Simulation summary

1. CuFeIrS4 (Imma, no. 74): r²SCAN sizes of spin moments (with spin-orbit coupling, Fe) 1.98 μB
2. LiCuSbO4 (Imma, no. 74): r2SCAN+U sizes of spin moments (with spin-orbit coupling, Cu) 0.70 μB, net spin moment (with spin-orbit coupling) 1.00 μB per formula unit
3. CsAmPS4 (P21/m): r2SCAN+rVV10 sizes of spin moments (with spin-orbit coupling, Am) 6.29 μB, net spin moment (with spin-orbit coupling) 6.86 μB per formula unit
4. CsFePuCl6 (C2): r2SCAN+U sizes of spin moments (with spin-orbit coupling, Fe) 3.62 μB, sizes of spin moments (with spin-orbit coupling, Pu) 4.55 μB, net spin moment (with spin-orbit coupling) 0.86 μB per formula unit
5. Ag5HgCl12 (P-1, no. 2): r2SCAN+rVV10 sizes of spin moments (with spin-orbit coupling, Ag) 0.38 μB
6. Li2PaZrS4 (P2/m, no. 10): r²SCAN sizes of spin moments (with spin-orbit coupling, Pa) 0.93 μB, sizes of spin moments (with spin-orbit coupling, Zr) 0.38 μB
7. VFe4Pt5 (P4/mmm, no. 123): r²SCAN sizes of spin moments (with spin-orbit coupling, V) 0.00 μB, sizes of spin moments (with spin-orbit coupling, Fe) 3.27 μB, net spin moment (with spin-orbit coupling) 0.00 μB per formula unit
8. MgCrAu6 (P4/mmm, no. 123): r²SCAN sizes of spin moments (with spin-orbit coupling, Cr) 3.91 μB, net spin moment (with spin-orbit coupling) 4.52 μB per formula unit
9. La6AuZn2 (Fmmm): r²SCAN sizes of spin moments (with spin-orbit coupling, La) 0.25 μB, net spin moment (with spin-orbit coupling) 3.60 μB per formula unit
10. Cs2LaUS4 (P2/m, no. 10): r2SCAN+rVV10 sizes of spin moments (with spin-orbit coupling, U) 2.39 μB, net spin moment (with spin-orbit coupling) 2.81 μB per formula unit
11. Na2BiCuF8 (P-1, no. 2): r2SCAN+U sizes of spin moments (with spin-orbit coupling, Cu) 0.75 μB
12. Na2PbNiCl6 (R3, no. 146): r2SCAN+U+rVV10 sizes of spin moments (with spin-orbit coupling, Ni) 1.69 μB
13. CrSn4Se8 (R-3m, no. 166): r2SCAN+rVV10 sizes of spin moments (with spin-orbit coupling, Cr) 3.14 μB
14. Sc3Hf3FeTe2 (Amm2, no. 38): r²SCAN sizes of spin moments (with spin-orbit coupling, Fe) 1.54 μB, net spin moment (with spin-orbit coupling) 1.34 μB per formula unit
15. CrFeSb (F-43m, no. 216): r²SCAN sizes of spin moments (with spin-orbit coupling, Cr) 3.41 μB, sizes of spin moments (with spin-orbit coupling, Fe) 2.59 μB, net spin moment (with spin-orbit coupling) 1.08 μB per formula unit
16. Fe2Pt5Ga (Pbam): r²SCAN sizes of spin moments (with spin-orbit coupling, Fe) 3.46 μB
17. RaGdCl5 (C2/c, no. 15): r2SCAN+rVV10 sizes of spin moments (with spin-orbit coupling, Gd) 6.93 μB, net spin moment (with spin-orbit coupling) 6.97 μB per formula unit
18. Ba2EuReO6 (I4/m, no. 87): r²SCAN sizes of spin moments (with spin-orbit coupling, Eu) 6.26 μB, sizes of spin moments (with spin-orbit coupling, Re) 0.67 μB, net spin moment (with spin-orbit coupling) 7.92 μB per formula unit
19. Ti5Nb2Pt (I4/mmm, no. 139): r²SCAN sizes of spin moments (with spin-orbit coupling, Nb) 0.35 μB
20. Ba3Ru2IrO9 (R-3m): r²SCAN sizes of spin moments (with spin-orbit coupling, Ru) 1.06 μB
21. NiIr3Si2 (Pmc21): r²SCAN sizes of spin moments (with spin-orbit coupling, Ni) 0.16 μB
22. KBiNiBr6 (P312, no. 149): r2SCAN+U+rVV10 sizes of spin moments (with spin-orbit coupling, Ni) 1.66 μB
23. Rb3Ce2PuS6 (C2/m, no. 12): r2SCAN+rVV10 sizes of spin moments (with spin-orbit coupling, Ce) 0.99 μB, sizes of spin moments (with spin-orbit coupling, Pu) 4.57 μB, net spin moment (with spin-orbit coupling) 6.84 μB per formula unit
24. Cs3ScU2Se6 (C2/m, no. 12): r2SCAN+rVV10 sizes of spin moments (with spin-orbit coupling, U) 2.49 μB, net spin moment (with spin-orbit coupling) 5.77 μB per formula unit